{"compound": "Sr2HfLaO6", "space_group": "Fm-3m, cubic", "method": "SevenNet-l3i5 (machine-learned potential)", "remark": "without LO-TO splitting", "highest zone-center phonon [cm⁻¹]": 743}
{"compound": "TiMnB", "space_group": "Fmmm, orthorhombic", "method": "PET-OMat-S (machine-learned potential)", "remark": "without LO-TO splitting", "highest zone-center phonon [cm⁻¹]": 661}